Calculated properties

HSE06 run on Ta3W3Mo2 (P-1), neutral Mo-on-Ta antisite (next to 8 W), 32-atom cell finished: density of states within about 0.4 eV of the Fermi level = 0.405 states/eV per atom
HISS run on Ru2Sc3Mg (No. 123) finished: computed band gap = 0.00 eV
r²SCAN run on Hg5SSeTe3 (No. 8) finished: lattice constant a = 7.816 Å, lattice constant b = 4.513 Å, lattice constant c = 18.59 Å
MS1 run on Pt2Fe(001) surface (No. 139), 11.3 Å thick film finished: work function = 5.20 eV
PBEsol run on Pd2SrSi2(100) surface (No. 139), 10.7 Å thick film finished: work function = 3.83 eV
r²SCAN run on Cu4Zn3 (I4/mmm), neutral Cu-on-Zn antisite (next to 10 Cu and 4 Zn), 35-atom cell finished: mean outward shift of the defect site's first shell of neighbours = -0.017 Å, largest shift of a host atom = 0.024 Å
r2SCAN+D3(BJ)+SOC run on In2Ga2BAs5 (Cm), Ge substituting for As (site 2 of 5), 1 in 15 (remark: doubtful: it includes the strain energy of another functional's geometry) finished: substitution energy = 1.09 eV
r2SCAN+SOC run on CuTa8N9 (No. 160), distant dopant pair finished: density of states within about 0.4 eV of the Fermi level = 0.263 states/eV per atom, interaction energy of the pair (negative for attraction) = -0.006 eV
HSE06 run on Ga4InP4As(11-20) surface (No. 160), 5.9 Å thick film finished: electron affinity = 4.65 eV
LDA run on AlIn5As5Sb (No. 156), neutral vacancy on the arsenic sublattice (V_{As}) (site 1 of 5), 36-atom cell, chemical potentials of the pure elements (remark: doubtful: it includes the strain energy of another functional's geometry) finished: defect formation energy = 2.45 eV
r²SCAN run on Al2Ni2Co(10-11) surface (No. 166), 9.1 Å thick film finished: net moment = 0.33 μB per atom
EV93 run on In2B2As3Sb(010) surface (No. 8), 7.4 Å thick film finished: ionization potential = 4.20 eV
rVV10 run on Fe2Ga2S5 (P63/mmc), sheet, 1 layer (remark: not the ground state) finished: cleavage energy = 0.35 J/m²
HSEsol+SOC run on PdIr2Si2 (No. 127) finished: computed band gap = 0.00 eV
HSEsol run on BeCdSe2 (I-42d), (110) surface, 8.0 Å film finished: computed band gap = 3.10 eV
r²SCAN run on NiCu3Pt3Co (No. 5) finished: volume = 12.9 Å³ per atom